First-principles data

We ran DFT (PBE) on AuPd (11-20) (P-6m2) (4.2 Å thick) (remark: doubtful: it includes the strain energy of another functional's geometry) and found that its surface energy is 1.27 J m⁻². We ran r2SCAN meta-GGA on C incorporated on the B sublattice in B2LiRh (P-6m2) (1 out of 12) (remark: doubtful: the average over energy may be far from the value at the Fermi level itself, and can even change the other way) and found that its D(E) averaged from about 0.4 eV below to about 0.4 eV above EF is 0.344 states/eV per atom. When Pt2Si3 (0001) (P63/mmc) (12.1 Å thick) is calculated with MACE-MPA-0 (machine-learned potential), the surface energy is 1.31 J m⁻². We ran DFT (PBE) on neutral Cu at an interstitial site in ordered Sn0.0625Ge0.1875Si0.75 (P1) (32-atom supercell, referenced to the pure elements) (remark: doubtful: it includes the strain energy of another functional's geometry) and found that its ΔEf is 1.45 eV. We ran RPBE on GeN4Sn2 (010) (P21/m) (8.3 Å thick) and found that its E_vac − E_CBM is 5.22 eV. When a slab model of the (100) surface of O4RuW (film thickness ca. 10 Å, Miller indices {110} referred to the underlying tetragonal lattice) is calculated with DFT (PBE), the D(E) averaged from about 0.2 eV below to about 0.2 eV above EF is 0.635 states/eV per atom. When the (001) surface of B20 NiSi (P213) (6.8 Å film) is calculated with PET-OMat-S (machine-learned potential), the surface energy is 0.89 J m⁻². When a neutral Pd antisite on the Ga site in Ga3LaPd2 (P6/mmm) (36-atom supercell, referenced to the pure elements) is calculated with DFT (PBEsol), the ΔEf is -0.04 eV. We ran HSE06 hybrid DFT on the (110) surface of YScN2 (P4/mmm) (9.4 Å film) and found that its ionisation energy is 3.67 eV. We ran DFT (PBE) on IrSi2Ta (100) (Pmn21) (8.3 Å thick) and found that its surface energy is 1.30 J m⁻². When Co substituting for Al (site 2 of 2) in Sc2InAl2N5 (R3m) (1 in 8) is calculated with MACE-MPA-0 (machine-learned potential), the ΔE_sub is 3.92 eV. We ran DFT (PBEsol) on ordered In0.4Ga0.4Al0.2P (Cm) and found that its unit cell dimension a is 13.16 angstrom, its lattice parameter b is 3.965 angstrom, its lattice parameter c is 9.731 angstrom, its crystallographic density Dx is 4.134 g/cm^3, its average nearest-neighbor distance ⟨dNN⟩ is 2.391 angstrom and its ∠(a, c) of the conventional cell is 119.4 deg. When Na9Cd2Ag16 (P-62m) (far pair) is calculated with PET-MAD-S 1.6 (machine-learned potential), the energy change ΔE on forming the pair from isolated defects is -0.016 eV. We ran DFT (PBEsol) on AsIr2S2Sb (001) (P21) (17.7 Å thick) and found that its average nearest-neighbor distance ⟨dNN⟩ is 2.376 angstrom, its slab thickness between the outermost nuclei is 16.51 angstrom and its minimum nearest-neighbour distance is 2.233 angstrom. When Heusler Co2FeGe (110) (8.0 Å thick) is calculated with MACE-MPA-0 (machine-learned potential), the surface energy is 1.70 J m⁻². When a neutral vacancy on the Si sublattice (site 2 of 4) in ordered Sn0.2Si0.8C (P3m1) (30-site supercell) is calculated with DFT (PBEsol), the average nearest-neighbor outward relaxation at the defect site is 0.317 angstrom and the maximum displacement of a host atom from its unrelaxed position is 0.368 angstrom. We ran DFT (PBE) on RuPtCu2Al4 (Cmm2) and found that its unit cell dimension a is 5.130 angstrom, its lattice parameter b is 8.171 angstrom and its lattice parameter c is 5.256 angstrom. When Cl substituting for O (next to 1 Hf and 1 Ti) in Pb2HfTiO6 (Pmm2) (16.7% Cl) is calculated with DFT (PBE), the unit cell dimension a is 4.046 angstrom, the lattice parameter b is 10.04 angstrom, the lattice parameter c is 4.046 angstrom, the average distance from the dopant site to its 2 nearest neighbors is 2.875 angstrom and the change in cell volume per atom is 18.06 %. When neutral O at an interstitial site in Si4TaTi3 (Pmmm) (32-atom supercell, referenced to the pure elements) is calculated with MACE-MPA-0 (machine-learned potential), the ΔEf is -0.99 eV. We ran DFT (PBEsol) on C4MoSi3 (P3m1) and found that its unit cell dimension a is 3.088 angstrom, its lattice parameter c is 10.58 angstrom, its crystallographic density Dx is 4.340 g/cm^3, its average nearest-neighbor distance ⟨dNN⟩ is 1.901 angstrom and its minimum nearest-neighbour distance is 1.882 angstrom. We ran DFT (PBE) on CoCu3Sn4 (10-10) (P-3m1) (10.4 Å thick) and found that its work function is 4.21 eV. When CSi22Sn (P1) is calculated with DFT (PBE) (remark: doubtful: it includes the strain energy of another functional's geometry), the formation energy referenced to the C2 phases of SnSi11 and CSi11 is 10.53 meV per atom. When AgAuCl3Cs2I3 (Fmm2) is calculated with DFT (PBE), the cell volume per atom is 39.6 Å³ per atom. We ran DFT-LDA on C incorporated on the N sublattice (site 1 of 4) in ordered MgGe0.5Si0.5N2 (Pc) (1 out of 16) and found that its ΔE_sub is 4.65 eV.